We ran PBE+D3(BJ) on ordered Ge0.25Si0.75O2 (C2/m) (under an applied pressure of 2 GPa) and found that its CBM effective mass is 0.45 m_e.